DFT results

We ran LAK on rubidium tetrachloropalladate(II) (Rb2PdCl4) in P4/mmm (fixed K2PdCl4 cell) (remark: doubtful) and found that its harmonic average of the effective mass of holes over crystal directions is 2.551 m0.
We ran DFT-PBEsol on K2CdSiS3Te in Cm (remark: doubtful) and found that its harmonic average of the effective mass of holes over crystal directions is 1.003 m0.